First-principles data

We ran LDA on La-substituted Pbca HfO₂ (antipolar orthorhombic), La/(all cations) = 6.25%, compensating O vacancy site fraction = 1.56% (epitaxially strained to the (001) plane of the polar phase at +3% biaxial strain, in its own lowest-energy orientation, single Hf₃₀La₂O₆₃ SQS) (remark: not checked against measurements) and found that its smallest pseudocubic lattice constant is 4.859 angstrom, its intermediate axis length of the pseudocubic unit cell is 5.153 angstrom and its largest of the three pseudocubic cell lengths is 5.368 angstrom.

When Mg-substituted Pbca ZrO₂ (antipolar orthorhombic), Mg/(all cations) = 6.25%, compensating O vacancy site fraction = 3.12% (epitaxially strained to the (001) plane of the polar phase at 0% biaxial strain, in its own lowest-energy orientation, single Zr₃₀Mg₂O₆₂ SQS) is calculated with r²SCAN (remark: not checked against measurements), the smallest pseudocubic lattice constant is 5.077 angstrom, the intermediate axis length of the pseudocubic unit cell is 5.102 angstrom and the largest of the three pseudocubic cell lengths is 5.257 angstrom.

We ran r²SCAN on antipolar orthorhombic (Pbca) Hf0.5Zr0.5O2 with Y on 6.25% of the cation sites and W on 3.12% of the cation sites (stress-free, one quasi-random Zr15Hf14Y2WO64 cell) (remark: not checked against measurements) and found that its smallest pseudocubic lattice constant is 5.040 angstrom, its intermediate axis length of the pseudocubic unit cell is 5.095 angstrom and its largest of the three pseudocubic cell lengths is 5.257 angstrom.

We ran GGA-PBEsol on Pbca-phase ZrO₂:Mg (Mg on 3.12% of cation sites) with compensating vacancies on 1.56% and further uncompensated vacancies on 1.56% of O sites (fully relaxed, single Zr₃₁MgO₆₂ SQS) (remark: not checked against measurements) and found that its smallest pseudocubic lattice constant is 5.019 angstrom, its intermediate axis length of the pseudocubic unit cell is 5.074 angstrom and its largest of the three pseudocubic cell lengths is 5.235 angstrom.

When tetragonal P42/nmc ZrO₂ with Ca and Ta substituting 6.25% and 12.5% of the cations, respectively (fully relaxed, single Zr₂₆Ta₄Ca₂O₆₄ SQS) is calculated with HSE (remark: not checked against measurements; the tetragonal cell is distorted, and is tetragonal only on average), the smallest pseudocubic lattice constant is 5.085 angstrom, the intermediate axis length of the pseudocubic unit cell is 5.106 angstrom and the largest of the three pseudocubic cell lengths is 5.286 angstrom.

When Nd-substituted Pbca ZrO₂ (antipolar orthorhombic), Nd/(all cations) = 6.25%, compensating O vacancy site fraction = 1.56% (epitaxially strained to the (001) plane of the polar phase at 0% biaxial strain, in its own lowest-energy orientation, single Zr₃₀Nd₂O₆₃ SQS) is calculated with LDA (remark: not checked against measurements), the smallest pseudocubic lattice constant is 5.039 angstrom, the intermediate axis length of the pseudocubic unit cell is 5.056 angstrom and the largest of the three pseudocubic cell lengths is 5.234 angstrom.

When Pbca-type antipolar ZrO₂ with a cation-site Al fraction of 6.25% and a compensating O-site vacancy fraction of 1.56%, dopants filled successively into adjacent cation planes normal to the polar-phase c axis (unstrained Zr₃₀Al₂O₆₃ supercell) is calculated with LDA (remark: not checked against measurements), the smallest pseudocubic lattice constant is 4.973 angstrom, the intermediate axis length of the pseudocubic unit cell is 5.015 angstrom and the largest of the three pseudocubic cell lengths is 5.179 angstrom.

When monoclinic Hf₀.₅Zr₀.₅O₂ (P21/c) with uncompensated O vacancies on 3.12% of O sites (epitaxially strained to the (001) plane of the polar phase at -2% biaxial strain, in its own lowest-energy orientation, single Hf₁₆Zr₁₆O₆₂ SQS) is calculated with r²SCAN (remark: not checked against measurements), the smallest pseudocubic lattice constant is 4.951 angstrom, the intermediate axis length of the pseudocubic unit cell is 5.156 angstrom and the largest of the three pseudocubic cell lengths is 5.361 angstrom.

We ran r2SCAN+rVV10 on ZrO₂ (polar orthorhombic Pca2₁) doped with Y on 12.5% of the cation sublattice and charge-balanced by vacancies on 3.12% of O sites (epitaxially strained to the (111) plane of the polar phase at 0% biaxial strain, in its own lowest-energy orientation, single Zr₂₈Y₄O₆₂ SQS) (remark: not checked against measurements) and found that its smallest pseudocubic lattice constant is 5.106 angstrom, its intermediate axis length of the pseudocubic unit cell is 5.160 angstrom and its largest of the three pseudocubic cell lengths is 5.280 angstrom.

We ran r²SCAN on Lu:HfO₂ in the non-polar Pbcn phase, with Lu on 6.25% of cation sites and compensating V_O on 1.56% of O sites (epitaxially strained to the (001) plane of the polar phase at -2% biaxial strain, in its own lowest-energy orientation, single Hf₃₀Lu₂O₆₃ SQS) (remark: not checked against measurements) and found that its smallest pseudocubic lattice constant is 4.940 angstrom, its intermediate axis length of the pseudocubic unit cell is 5.149 angstrom and its largest of the three pseudocubic cell lengths is 5.724 angstrom.

When tetragonal P42/nmc HfO₂ with La and P substituting 6.25% and 6.25% of the cations, respectively (fully relaxed, single Hf₂₈La₂P₂O₆₄ SQS) is calculated with r2SCAN+rVV10 (remark: not checked against measurements; the tetragonal cell is distorted, and is tetragonal only on average), the smallest pseudocubic lattice constant is 5.087 angstrom, the intermediate axis length of the pseudocubic unit cell is 5.108 angstrom and the largest of the three pseudocubic cell lengths is 5.196 angstrom.

We ran r2SCAN+rVV10 on Er:HfO₂ in the non-polar Pbcn phase, with Er on 6.25% of cation sites and compensating V_O on 1.56% of O sites (epitaxially strained to the (001) plane of the polar phase at -2% biaxial strain, in its own lowest-energy orientation, single Hf₃₀Er₂O₆₃ SQS) (remark: not checked against measurements) and found that its smallest pseudocubic lattice constant is 4.931 angstrom, its intermediate axis length of the pseudocubic unit cell is 5.139 angstrom and its largest of the three pseudocubic cell lengths is 5.682 angstrom.

We ran HSE on m-HfO₂ (space group P21/c) with substitutional Gd at 12.5% of cation sites and F at 6.25% of anion sites (fully relaxed, single Hf₂₈Gd₄O₆₀F₄ SQS) (remark: not checked against measurements) and found that its smallest pseudocubic lattice constant is 5.201 angstrom, its intermediate axis length of the pseudocubic unit cell is 5.209 angstrom and its largest of the three pseudocubic cell lengths is 5.358 angstrom.

When tetragonal P42/nmc HfO₂ with Ca and Nb substituting 6.25% and 12.5% of the cations, respectively (fully relaxed, single Hf₂₆Nb₄Ca₂O₆₄ SQS) is calculated with LDA (remark: not checked against measurements; the tetragonal cell is distorted, and is tetragonal only on average), the smallest pseudocubic lattice constant is 5.010 angstrom, the intermediate axis length of the pseudocubic unit cell is 5.029 angstrom and the largest of the three pseudocubic cell lengths is 5.117 angstrom.

When tetragonal P42/nmc ZrO₂ with Sr and W substituting 6.25% and 6.25% of the cations, respectively (fully relaxed, single Zr₂₈Sr₂W₂O₆₄ SQS) is calculated with HSE (remark: not checked against measurements; the tetragonal cell is distorted, and is tetragonal only on average), the smallest pseudocubic lattice constant is 5.111 angstrom, the intermediate axis length of the pseudocubic unit cell is 5.112 angstrom and the largest of the three pseudocubic cell lengths is 5.312 angstrom.